Computed values

Task: estimate the LAK on r²SCAN geometries result for an O atom (bonded to 2 In and 1 Ga; to 2 In, 1 Ga and 1 Zn without the defect; 3.87 Å from the defect) at interstitial H (charge -1; as H on metal; nearest metals Ga at 1.6 Å, In at 2.6 Å, Zn at 2.7 Å, In at 3.4 Å and Ga at 3.6 Å) in amorphous InGaZnO4 of low density (4.75 g/cm³) (remark: such values missed their lab check; a learned potential made the glass; usually not the lowest form at this charge).
Answer: ¹⁷O quadrupole coupling constant (C_Q) 4.09 MHz